formula; symmetry; method; result
SrY₂B₁₅H₂; I4/mmm; r2SCAN; "photon-energy span of the optically clear window above the lowest-lying plasmon mode 0.53 eV; hyperbolic window width ΔE 0.32 eV; chroma C* 19; L* colour parameter 45; CIE a* -8; CIELAB b* -18"
lithium copper zinc germanide Li₈Cu₃ZnGe₄; P4̄3m; r²SCAN+rVV10; "photon-energy span of the optically clear window above the lowest-lying plasmon mode 0.27 eV; hyperbolic window width ΔE 0.00 eV; chroma C* 61; L* colour parameter 52; CIE a* 60; CIELAB b* -11"
In₂Ge₂O₆F; Fd3̄m; r²SCAN+rVV10; "photon-energy span of the optically clear window above the lowest-lying plasmon mode 0.01 eV; hyperbolic window width ΔE 0.00 eV; chroma C* 18; L* colour parameter 34; CIE a* 0.00; CIELAB b* -18"
Tb8P2S7; P-31m; r2SCAN; "photon-energy span of the optically clear window above the lowest-lying plasmon mode 0.64 eV; hyperbolic window width ΔE 0.00 eV; chroma C* 36; L* colour parameter 34; CIE a* 24; CIELAB b* -27"
barium bismuth oxide Ba₇Bi₈O₂₄; R32; r²SCAN+rVV10; "photon-energy span of the optically clear window above the lowest-lying plasmon mode 0.61 eV; hyperbolic window width ΔE 0.00 eV; chroma C* 20; L* colour parameter 33; CIE a* -10; CIELAB b* -18"
cesium lithium copper selenide Cs₂LiCu₅Se₆; Pmn2₁; r2SCAN; "photon-energy span of the optically clear window above the lowest-lying plasmon mode 0.00 eV; hyperbolic window width ΔE 0.00 eV; chroma C* 27; L* colour parameter 34; CIE a* 26; CIELAB b* -8"
Al₂WCN₂; P3m1; r2SCAN; "photon-energy span of the optically clear window above the lowest-lying plasmon mode 0.00 eV; hyperbolic window width ΔE 0.69 eV; chroma C* 11; L* colour parameter 51; CIE a* 10; CIELAB b* -5"
strontium lanthanum oxide Sr₂₁La₆O₂₆; I4/mmm; r2SCAN; "photon-energy span of the optically clear window above the lowest-lying plasmon mode 0.17 eV; hyperbolic window width ΔE 0.00 eV; chroma C* 16; L* colour parameter 33; CIE a* -3; CIELAB b* 16"
SrCuPF; P4/nmm; r²SCAN+rVV10; "photon-energy span of the optically clear window above the lowest-lying plasmon mode 0.37 eV; hyperbolic window width ΔE 1.38 eV; chroma C* 13; L* colour parameter 49; CIE a* -11; CIELAB b* -6"
scandium tantalum nitride Sc₄TaN₅; I4/m; r2SCAN; "photon-energy span of the optically clear window above the lowest-lying plasmon mode 0.25 eV; hyperbolic window width ΔE 0.00 eV; chroma C* 55; L* colour parameter 51; CIE a* 53; CIELAB b* 13"
Mo₂C₈O₂NCl₄; Amm2; r2SCAN; "photon-energy span of the optically clear window above the lowest-lying plasmon mode 0.00 eV; hyperbolic window width ΔE 1.83 eV; chroma C* 15; L* colour parameter 56; CIE a* 11; CIELAB b* 11"
copper zinc selenide Cu₂Zn₃Se₅; R3m; r2SCAN; "photon-energy span of the optically clear window above the lowest-lying plasmon mode 0.00 eV; hyperbolic window width ΔE 0.39 eV; chroma C* 17; L* colour parameter 35; CIE a* -5; CIELAB b* -16"
YAlO; P4/nmm; r2SCAN; "photon-energy span of the optically clear window above the lowest-lying plasmon mode 0.00 eV; hyperbolic window width ΔE 3.43 eV; chroma C* 2; L* colour parameter 87; CIE a* 0.00; CIELAB b* 1"
Mg₁₄Ti₇O₁₂N₉; P3̄m1; r2SCAN; "photon-energy span of the optically clear window above the lowest-lying plasmon mode 0.00 eV; hyperbolic window width ΔE 0.34 eV; chroma C* 5; L* colour parameter 38; CIE a* 2; CIELAB b* -4"
silver bromide Ag₂Br; Cmcm; r2SCAN; "photon-energy span of the optically clear window above the lowest-lying plasmon mode 0.85 eV; hyperbolic window width ΔE 1.12 eV; chroma C* 1; L* colour parameter 59; CIE a* -1; CIELAB b* 1"
Ta4N5; I4/m; r2SCAN; "photon-energy span of the optically clear window above the lowest-lying plasmon mode 0.00 eV; hyperbolic window width ΔE 0.81 eV; chroma C* 8; L* colour parameter 85; CIELAB b* 8; minimum plasma energy over polarizations 2.98 eV"